## AgHf$_{2}$As$_{4}$ in P-4m2, No. 115
HSE06 results
computed band gap E$_{g}$: 0.0 eV